{"compound": "Sc at the Σ5 (310)[001] symmetric tilt grain boundary in fcc Cu", "system": "substituting for Cu, 4.95 solute atoms per nm²", "method": "r2SCAN", "closest Sc-Cu approach [Å]": 2.69, "Bader charge qB of the Sc impurity [e]": 1.62, "Δδn (normal expansion, relative to clean GB) [Å]": 0.29}